DFT results

Crystal & Symmetry & System & Functional & Remark & Result \\
\hline
Fe$_{7}$Co & #225 & - & PBEsol+DMFT & - & max. long-lived d moment (PM state) 1.644 μB; maximum equal-time d-shell moment 2.342 μB; QP mass enhancement 3.754 \\
FeTi$_{2}$Te$_{4}$ & #12 & - & PBEsol+DMFT & - & max. long-lived d moment (PM state) 0.667 μB; maximum equal-time d-shell moment 1.762 μB; QP mass enhancement 1.500 \\
ordered FeCu$_{2}$In$_{0.5}$Ga$_{0.5}$ & #123 & on the lattice of Fe2Rh4InGa & PBEsol+DMFT & - & max. long-lived d moment (PM state) 2.501 μB; maximum equal-time d-shell moment 2.682 μB \\
Co7Ge & Fm-3m & - & PBEsol+DMFT & - & max. long-lived d moment (PM state) 0.844 μB; maximum equal-time d-shell moment 1.658 μB; QP mass enhancement 2.134 \\
FeCoPt$_{2}$Ni$_{2}$ & #187 & at 6 GPa & PBEsol+DMFT & - & max. long-lived d moment (PM state) 2.596 μB; maximum equal-time d-shell moment 2.804 μB \\
TiCrAl$_{6}$ & #123 & - & PBEsol+DMFT & - & max. long-lived d moment (PM state) 1.596 μB; maximum equal-time d-shell moment 2.452 μB; QP mass enhancement 3.520 \\
NbGe$_{2}$ & #139 & -1.5% biaxial strain in the (001) plane & PBEsol+DMFT & - & max. long-lived d moment (PM state) 0.060 μB; maximum equal-time d-shell moment 1.728 μB; QP mass enhancement 1.072 \\
FeMnPt3Ni & P4mm & - & PBEsol+DMFT & not the ground state & max. long-lived d moment (PM state) 3.713 μB; maximum equal-time d-shell moment 3.854 μB \\
SrPdFeP2 & F222 & on the lattice of SrPdFeAs2 & PBEsol+DMFT & - & max. long-lived d moment (PM state) 1.747 μB; maximum equal-time d-shell moment 2.280 μB \\
Nb6WSi & Pm-3 & - & PBEsol+DMFT & - & max. long-lived d moment (PM state) 0.065 μB; maximum equal-time d-shell moment 1.727 μB; QP mass enhancement 1.081 \\
Mo$_{4}$SiC$_{2}$P & #187 & - & PBEsol+DMFT & - & max. long-lived d moment (PM state) 0.102 μB; maximum equal-time d-shell moment 1.749 μB; QP mass enhancement 1.118 \\
Ca$_{2}$ReRh$_{3}$ & #166 & - & PBEsol+DMFT & - & max. long-lived d moment (PM state) 0.049 μB; maximum equal-time d-shell moment 1.160 μB; QP mass enhancement 1.062 \\
ordered Ba$_{0.5}$Sr$_{0.5}$Co$_{2}$P$_{4}$ & #123 & at 12 GPa & PBEsol+DMFT & - & max. long-lived d moment (PM state) 0.141 μB; maximum equal-time d-shell moment 1.324 μB; QP mass enhancement 1.225 \\
Ti2Ta2CoAl7 & Imm2 & - & PBEsol+DMFT & - & max. long-lived d moment (PM state) 0.391 μB; maximum equal-time d-shell moment 1.632 μB; QP mass enhancement 1.271 \\
Ta$_{2}$Mn$_{3}$Al & #123 & -1.2% biaxial strain in the (110) plane & PBEsol+DMFT & - & max. long-lived d moment (PM state) 0.733 μB; maximum equal-time d-shell moment 1.994 μB; QP mass enhancement 1.671 \\
Mn4PtPd2Ni3 & P4mm & - & PBEsol+DMFT & - & max. long-lived d moment (PM state) 3.771 μB; maximum equal-time d-shell moment 3.884 μB \\
TiBrI$_{2}$ & #40 & +3% uniaxial strain along [010], other dimensions held & PBEsol+DMFT & - & max. long-lived d moment (PM state) 0.871 μB; maximum equal-time d-shell moment 1.542 μB; QP mass enhancement 2.326 \\
Ti4Pd2Si3Ge & Amm2 & - & PBEsol+DMFT & - & max. long-lived d moment (PM state) 0.151 μB; maximum equal-time d-shell moment 1.650 μB; QP mass enhancement 1.194 \\
RuGa$_{2}$Al$_{6}$ & #189 & - & PBEsol+DMFT & - & max. long-lived d moment (PM state) 0.053 μB; maximum equal-time d-shell moment 1.372 μB; QP mass enhancement 1.026 \\
NiVO$_{4}$ & #13 & on the lattice of FeVO4 & PBEsol+DMFT & - & max. long-lived d moment (PM state) 1.019 μB; maximum equal-time d-shell moment 1.494 μB; QP mass enhancement 3.071 \\
FeCo$_{4}$Ni$_{4}$ & #139 & - & PBEsol+DMFT & - & max. long-lived d moment (PM state) 2.075 μB; maximum equal-time d-shell moment 2.503 μB \\
Mn$_{4}$VFeTi$_{2}$N$_{2}$ & #139 & - & PBEsol+DMFT & - & max. long-lived d moment (PM state) 0.783 μB; maximum equal-time d-shell moment 2.139 μB; QP mass enhancement 1.765 \\
WMn2Ge & P4/mmm & - & PBEsol+DMFT & - & max. long-lived d moment (PM state) 0.221 μB; maximum equal-time d-shell moment 1.908 μB; QP mass enhancement 1.315 \\
NbW2AgAl5 & C2 & -1% biaxial strain in the (100) plane & PBEsol+DMFT & - & max. long-lived d moment (PM state) 0.136 μB; maximum equal-time d-shell moment 1.742 μB; QP mass enhancement 1.038 \\
FeIr$_{2}$Rh & #119 & - & PBEsol+DMFT & - & max. long-lived d moment (PM state) 1.644 μB; maximum equal-time d-shell moment 2.344 μB; QP mass enhancement 2.323 \\
Sc$_{3}$CoPt$_{2}$ & #123 & +1.5% biaxial strain in the (001) plane & PBEsol+DMFT & - & max. long-lived d moment (PM state) 0.540 μB; maximum equal-time d-shell moment 1.526 μB; QP mass enhancement 1.519 \\
Y$_{3}$Rh$_{2}$PtIn$_{3}$ & #189 & - & PBEsol+DMFT & - & max. long-lived d moment (PM state) 0.040 μB; maximum equal-time d-shell moment 1.165 μB; QP mass enhancement 1.023 \\
Ni2AgS4 & P2/m & - & PBEsol+DMFT & - & max. long-lived d moment (PM state) 0.090 μB; maximum equal-time d-shell moment 1.118 μB; QP mass enhancement 1.117 \\
Y$_{2}$Co$_{4}$Si$_{3}$P & #99 & -1% uniaxial strain along [110] & PBEsol+DMFT & - & max. long-lived d moment (PM state) 0.286 μB; maximum equal-time d-shell moment 1.382 μB; QP mass enhancement 1.394 \\
Hf$_{2}$VTe$_{6}$ & #12 & - & PBEsol+DMFT & - & max. long-lived d moment (PM state) 1.858 μB; maximum equal-time d-shell moment 2.433 μB; QP mass enhancement 2.670 \\
FeCo3 & Pmmn & at 5 GPa & PBEsol+DMFT & - & max. long-lived d moment (PM state) 1.333 μB; maximum equal-time d-shell moment 2.169 μB; QP mass enhancement 2.040 \\
La$_{4}$PdPt$_{3}$Si$_{4}$ & #1 & C2 order & PBEsol+DMFT & - & max. long-lived d moment (PM state) 0.020 μB; maximum equal-time d-shell moment 0.740 μB; QP mass enhancement 1.001 \\